First-principles data

When Mg2Y3 (space group P4/mmm) is calculated with HSE06, the calculated energy band gap is 0.00 eV.

We ran RPA@r2SCAN on Zr3NbFe2 (space group P4/mmm, #123) and found that its ΔEf is -0.06 eV per atom.

We ran r2SCAN+SOC on Au8Cd3 (space group C2/m, #12) (fixed Au8Ag3 cell) and found that its D(E) averaged from about 0.4 eV below to about 0.4 eV above EF is 0.276 states/eV per atom.

When 1T-TiTe2 (space group P-3m1, #164) is calculated with r2SCAN+rVV10, the D(E) averaged from about 0.2 eV below to about 0.2 eV above EF is 0.419 states/eV per atom and the mean carrier speed at the Fermi energy is 4.080 10⁵ m/s.